Simulation summary

Nb2Hf2C2PN (I4/mmm), boron substituting for nitrogen (BN), 1 in 4 by PBEsol => lattice constant a 4.712 Å, lattice constant c 9.258 Å, mean distance from the doped site to its 6 nearest neighbours 2.237 Å, change in volume per atom 1.139 %
Ga2CS (R3m), germanium substituting for gallium (GeGa) (3-fold site), 1 in 14 by PBEsol (remark: doubtful) => lattice constant a 3.451 Å, mean distance from the doped site to its 3 nearest neighbours 1.985 Å
Mg3SSe2 (Imm2), copper substituting for magnesium (CuMg) (next to 1 S and 3 Se), 1 in 15 by PBEsol => lattice constant a 4.060 Å, lattice constant b 12.31 Å, lattice constant c 5.881 Å, mean distance from the doped site to its 4 nearest neighbours 2.383 Å, change in volume per atom -1.570 %
NiPtSi2, (010) slab, about 12 Å thick (on the ordered crystal's own axes) by PBEsol => lattice constant a 3.449 Å, lattice constant b 5.345 Å, mean distance to the nearest neighbour 2.312 Å, height between the outermost atoms 10.25 Å